First-principles data

Cd₇Si (space group #123) was studied in DFT-PBEsol (remark: doubtful: the k-mesh, or the interpolation on it, may be too coarse), where its unit-cell edge length a equals 4.325 Å, its unit-cell parameter c equals 8.758 Å, its nearest-neighbor distance averaged over all atoms equals 3.054 Å, its minimum first-shell coordination distance d_min of Si equals 3.053 Å and its first-shell Si bond distance (max.) equals 3.058 Å.
Within CHGNet 0.3.0 (machine-learned potential), MoTiBa₂O₆ (space group #225) is found to have a G_VRH of 32.49 GPa, a Hill Young's modulus EH of 90.38 GPa, a VRH Poisson's ratio of 0.391, a longitudinal wave velocity of the polycrystalline aggregate of 5.387 km s⁻¹, a vt (polycrystal) of 2.282 km s⁻¹ and a Debye temperature derived from elastic moduli of 321.1 K.
Within DFT-PBEsol, a freestanding sheet of PbTaSe₂S₂ (remark: doubtful) is found to have a work function of 5.56 eV.
Within DFT-PBEsol, GaSc₅N₆ (space group #12) (remark: doubtful: the gap is so narrow that the bands may be crossed or inverted) is found to have a calculated electronic band gap of 0.14 eV.
Within EAM (force field), PdFe₃ (space group #12) is found to have a bulk modulus K of 143 GPa.
iridium oxide (space group #136) ([001] axis strained uniaxially by -1%) was studied in PET-OMAD-S (machine-learned potential), where its E_strain equals 1.438 meV per atom and its σ_uniaxial (tensile > 0) equals -4.559 GPa.
Al₂GaB₃N₆ (space group #8) was studied in SevenNet-0+D3(BJ) (machine-learned potential), where its lowest ω_opt(Γ) (< 0 if imaginary) equals 155.0 cm⁻¹.
In2Ga2AlP5 (space group R3m) (-1.2% biaxial strain in the (0001) plane) was studied in DFT-PBEsol, where its V/N equals 21.9 Å³ per atom.